Compound & Symmetry & Functional & Density of states within about 0.2 eV of the Fermi level [states/eV per atom] & Mean Fermi velocity [10⁵ m/s] \\
\hline
Pt$_{2}$CuZn & I4/mmm, tetragonal & OFR2 & 0.361 & 7.802 \\